[r2SCAN+U] (10-12) CoAs2O6 surface (space group P-31m, no. 162), O termination above As: outward displacement of the outermost O atoms relative to the slab centre = 0.10 Å
[r2SCAN+U] (100) NiCaP2O7 surface (space group P-1, no. 2), O termination above O: outward displacement of the outermost O atoms relative to the slab centre = -0.36 Å